Simulation summary

- Mg5Zr4, (101) film, about 8 Å thick ({103} on the underlying tetragonal axes): r²SCAN density of states N(E) averaged over approximately E_F ± 0.2 eV 0.977 states/eV per atom